DFT results

At the TASK level, an O vacancy near the a-Al2O3/monolayer-MoS2 interface (3.7 Å into the amorphous Al2O3 from interface 1, at a site bonded to 3 Al) (remark: one site in one model; one charge is only metastable; includes a wider rearrangement of the stack; the defect moves or rebonds away from this site; not converged with the cell's size; a lower structure may be missing; the same calculation in HSE06 missed its lab check) shows a (+2/+1) charge transition level above the VBM of monolayer MoS2 of 4.64 eV and a (+2/0) charge transition level above the VBM of monolayer MoS2 of 3.49 eV.
According to HSE06+D3(BJ), O_i near the a-HfO2/1L-MoS2 interface (0.1 Å into the monolayer MoS2 from interface 2, bonded to 3 Hf at charge +2, bonded to 3 Hf at charge -2) (remark: one site in one model; a metastable level; includes a wider rearrangement of the stack; the defect moves or rebonds away from this site; this method missed its lab check) has a (+2/+1) charge transition level above the VBM of monolayer MoS2 of 1.12 eV, a (+2/+1) CTL below the CBM of monolayer MoS2 of 1.00 eV, a thermodynamic transition level ε(+2/+1) relative to the valence band maximum of amorphous HfO2 of 2.02 eV, a CTL (+2/+1) depth below the a-HfO2 CBM of 3.53 eV, a (+1/0) charge transition level above the VBM of monolayer MoS2 of 0.11 eV and a (+1/0) CTL below the CBM of monolayer MoS2 of 2.01 eV.
According to TASK, a Mo vacancy near the amorphous SiO2/monolayer MoS2 interface (3.1 Å into the monolayer MoS2 from interface 1, at a site bonded to 6 S) (remark: one site in one model; one charge is only metastable; a broken-symmetry spin state; the same calculation in HSE06 missed its lab check) has a (+1/0) charge transition level above the VBM of monolayer MoS2 of -0.33 eV.